Q: What does r²SCAN+rVV10 give for a surface O atom (bonded to 2 Al, and to Hf of the adsorbate; 0.2 Å above the adsorbate-free surface's top heavy atom; one of 2 alike) beside reacted HfCl4 (split into Cl3Hf (on Al and O) and Cl (on Al)) on clean amorphous Al2O3 (coverage 0.90 × 10¹⁴ cm⁻²) (remark: one small patch, and a learned potential made the glass; other products may be lower)?
A: The O-Al bond length (min) is 1.76 angstrom, the d_max(O–Al) is 1.89 angstrom and the length of the O-Hf bond to the adsorbed species is 2.12 angstrom.